First-principles data

crystal	symmetry	case	theory	result
TaCu3As2I2	Cmm2, no. 35	-	GGA-PBE	calculated smallest direct gap 0.832 eV
beta-Sn3N4	-	uniaxially strained by +0.75% along [0001]	SevenNet-l3i5+D3(BJ) (machine-learned potential)	volume 17.1 Å³/atom